Computed values

According to r²SCAN on r²SCAN+rVV10 geometries, a vacuum-separated ZrO2 (111) slab containing 5 cation layers and constructed from the monoclinic structure (space group P21/c) (HF coverage of 1 per 49 Å² on each side) (remark: not checked against measurements; sensitive to the arrangement of H) has a magnitude of the difference between its faces' vacuum levels of 0.00 eV. At the PBEsol on r²SCAN+rVV10 geometries level, a t-HfO2 (110) slab in vacuum (P42/nmc, 6 cation layers) (HF adsorbed on both surfaces at 1 per 26 Å² each, indexed to lattice parameters 3.6, 3.6 and 5.2 Å) (remark: not checked against measurements; it may have no barrier to the lower form; sensitive to the arrangement of H; only metastable) shows a magnitude of the difference between its faces' vacuum levels of 0.02 eV. According to r²SCAN+rVV10, a t-Hf0.5Zr0.5O2 (101) slab in vacuum (P42/nmc, 5 cation layers) (Miller indices referred to a 3.6 × 3.6 × 5.2 Å cell, alternating Hf and Zr planes, 3 H2O adsorbed per 45 Å² cell on each surface) (remark: not checked against measurements; it may have no barrier to the lower form; sensitive to the arrangement of H; only metastable) has a magnitude of the difference between its faces' vacuum levels of 0.29 eV and a change in ionisation energy from the bare film (from the bulk band edge, mean of both faces) of -1.28 eV. According to LDA on r²SCAN+rVV10 geometries, a freestanding (001)-oriented brookite (Pbca) TiO2 film 6 cation layers thick (HF adsorbed on both surfaces at 5 per 50 Å² each, indexed to lattice parameters 9.2, 5.4 and 5.1 Å) (remark: not checked against measurements; some molecules are loosely bound and turn easily; sensitive to the arrangement of H) has a magnitude of the difference between its faces' vacuum levels of 0.00 eV. According to r²SCAN+rVV10, a free-standing (100) film of 8 cation layers cut from rock salt (Fm-3m) MgO (2×2 cell, with 1 NH3 taken up on each face per 35 Å² cell) (remark: not checked against measurements; sensitive to the arrangement of H) has a magnitude of the difference between its faces' vacuum levels of 0.00 eV and a change in ionisation energy from the bare film (from the bulk band edge, mean of both faces) of -1.50 eV. At the r²SCAN on r²SCAN+rVV10 geometries level, a freestanding 6-cation-layer (001) slab cleaved from bulk C2/m β-Ga2O3 (Miller indices referred to a 12.2 × 3.0 × 5.8 Å cell, 2×1 surface cell, 5 H2O adsorbed per 37 Å² cell on each surface) (remark: not checked against measurements; some molecules are loosely bound and turn easily; sensitive to the arrangement of H) shows a magnitude of the difference between its faces' vacuum levels of 0.00 eV. According to PBEsol on r²SCAN+rVV10 geometries, a freestanding (0001)-oriented α-Al2O3 (corundum structure, R-3c) film 8 cation layers thick (HCl adsorbed on both surfaces at 1 per 20 Å² each, indexed to lattice parameters 4.8, 4.8 and 13.0 Å) (remark: not checked against measurements; sensitive to the arrangement of H) has a magnitude of the difference between its faces' vacuum levels of 0.00 eV.